compound	system	functional	remark	average high-frequency dielectric constant ε_∞
Pca21-phase HfO2 doped with 3.12% La and 3.12% Sc (cation-site basis) and containing 1.56% compensating O vacancies (O-site basis)	fully relaxed, single Hf30LaScO63 SQS	r2SCAN+rVV10	not checked against measurements	4.72
charge-compensated Ta-doped monoclinic HfO2 (P21/c) with Ta on 12.5% of the metal sites and metal vacancies on 3.12% of the metal sites	fully relaxed, single Hf27Ta4O64 SQS	r2SCAN	not checked against measurements	4.63
Sc/Ta co-substituted Pca2₁ HfO2 (Sc on 12.5% of cation sites, Ta on 12.5% of cation sites)	fully relaxed, single Hf24Sc4Ta4O64 SQS	LDA	not checked against measurements	5.31
monoclinic (P21/c) Hf0.5Zr0.5O2 with Ce on 3.12% of the cation sites	stress-free, one quasi-random Zr16Hf15CeO64 cell	r2SCAN	not checked against measurements	4.77
Sc/Ta co-substituted Pca2₁ Hf0.5Zr0.5O2 (Sc on 3.12% of cation sites, Ta on 3.12% of cation sites)	fully relaxed, single Hf15Zr15ScTaO64 SQS	r2SCAN+rVV10	not checked against measurements	4.92
tetragonal (P42/nmc) ZrO2 co-doped with Al on 12.5% and Ge on 6.25% of the cation sites, with compensating vacancies on 3.12% of the O sites	fully relaxed, single Zr26Al4Ge2O62 SQS	HSE06	not checked against measurements; the tetragonal cell is distorted, and is tetragonal only on average	4.40
Sc/W co-doped tetragonal Hf0.5Zr0.5O2 (P42/nmc) with 6.25% Sc and 3.12% W on the cation sites	fully relaxed, single Zr15Hf14Sc2WO64 SQS	HSE06	not checked against measurements	4.61
t-HfO2 (P42/nmc)	ε_xx = ε_yy = -1% referred to the polar phase's (011) plane, this phase's own lowest-energy orientation	PBEsol	not checked against measurements; the tetragonal cell is distorted, and is tetragonal only on average	5.12